Simulation summary

When trigonal BaCaGa2Pt2 in P-3m1 is calculated with SevenNet-l3i5 (machine-learned potential), the formation energy is -0.8 eV per atom.